We ran r2SCAN on CaMn2AsN (No. 63) and found that its density is 4.98 g/cm³, its energy above competing phases is 5 meV/atom and its cohesive energy is 4.11 eV/atom.